| Crystal | Space group | Method | Calculated energy band gap [eV] |
|---|---|---|---|
| Na₃Lu₅Au₂O₁₀ | R3̄m | r2SCAN | 2.89 |
| RbCrCl₃ | P2₁/c | r2SCAN+rVV10 | 1.53 |